{"formula": "alpha-quartz SiO2", "sg": "P3221", "case": "Sn on Si's site next to interstitial H, charge +1, C1 symmetry, local vibrational mode: the 2nd highest of 2, a bend or wag of H across its bond to O", "xc": "HSE06 at r²SCAN's lattice", "remark": "may lie within the host's longitudinal optical band", "harmonic frequency [cm^-1]": 1268}
{"formula": "pristine Si(001)(2×1)", "case": "band of the rock of SiH2 bonded to Si (mixed with the wag of SiH2 bonded to Si; one mode per cell) at the reacting site after the step Si2H6(g) → Si2H5* + H* (at the two atoms of one dimer (bare Si and bare Ge)), 2.4 nm² surface cell", "xc": "rev-vdW-DF2", "remark": "the product may have lower forms", "harmonic vibrational frequency [cm^-1]": 486}